{"formula": "α-cristobalite SiO₂(101) surface with 4.9 single silanol groups per nm²", "case": "O atom (in a molecule with no bond to the surface; bonded to C; one of 2 alike) of intact adsorbed CoCp(CO)2, surface coverage 0.61 nm⁻²", "xc": "r2SCAN on r2SCAN+rVV10 geometries", "Bader charge on O in the ground state [e]": -1.16, "atoms-in-molecules (AIM) charge on O with the core vacancy present and its charge counted [e]": -0.68, "increase in the adsorbate's Bader electron population with the core hole (an overestimate of the charge transfer)": 0.06, "initial-state ΔBE(O 1s) range across like atoms (max − min) [eV]": 0.08}